Computed values

Task: estimate the r²SCAN result for ScAlCO in No. 186.
Answer: me* 0.65 m_e

Q: What does r²SCAN give for GdTmCu2O4 in P-3m1?
A: The me* is 1.10 m_e.

Q: What does r2SCAN+rVV10 give for radium chloride in No. 225?
A: The me* is 0.38 m_e.

Task: estimate the r²SCAN result for BaTa2O3(AsO4)2 in R-3m.
Answer: me* 0.77 m_e

Task: estimate the r2SCAN+U result for Na6VF8 in Fm-3m.
Answer: me* 0.59 m_e

Task: estimate the r2SCAN+U result for Mn₅Fe(PO₄)₆ in No. 1.
Answer: me* 1.20 m_e

Task: estimate the r2SCAN+rVV10 result for C₁₀H₁₁CoNO₈ in No. 4.
Answer: me* 35.00 m_e

Task: estimate the r²SCAN result for Tl₆UO₁₂ in No. 148.
Answer: me* 0.34 m_e

Q: What does r2SCAN+rVV10 give for Cs₂MgCl₄ in No. 62?
A: The me* is 0.42 m_e.

Task: estimate the r2SCAN+rVV10 result for CaPb₃Br₈ in No. 166.
Answer: me* 0.49 m_e

Q: What does r2SCAN+rVV10 give for CdICl in No. 11?
A: The me* is 0.34 m_e.

Q: What does r2SCAN+rVV10 give for C₁₇H₁₃F₄NOS in No. 2?
A: The me* is 11.00 m_e.

Q: What does r²SCAN give for Ag2PdF6 in P-31m?
A: The me* is 1.70 m_e.

Q: What does r²SCAN give for Dy₅(BO₃)₂F₉ in No. 15?
A: The me* is 1.20 m_e.

Task: estimate the r2SCAN+rVV10 result for SrHgSiS₄ in No. 40.
Answer: me* 1.40 m_e

Q: What does r2SCAN+U+rVV10 give for TlCuMn₂Cl₈ in No. 147?
A: The me* is 1.50 m_e.

Q: What does r2SCAN+rVV10 give for Fr2AgAsBr6 in Fm-3m?
A: The me* is 0.27 m_e.

Q: What does r2SCAN+rVV10 give for C₂S₂Cl₄ in No. 14?
A: The me* is 4.10 m_e.

Q: What does r2SCAN+rVV10 give for K₅CuAs₂ in No. 194?
A: The me* is 0.26 m_e.

Task: estimate the r²SCAN result for Ba₃InGa₂O₈ in No. 12.
Answer: me* 5.80 m_e

Q: What does r²SCAN give for SrCa2CdF8 in Pmmm?
A: The me* is 0.68 m_e.

Task: estimate the r²SCAN result for CsLi₂(OH)₃ in No. 11.
Answer: me* 0.52 m_e

Task: estimate the r2SCAN+rVV10 result for C₁₅H₁₀BrFO₂S in No. 2.
Answer: me* 3.80 m_e

Task: estimate the r²SCAN result for delafossite silver aluminate in No. 166.
Answer: me* 0.54 m_e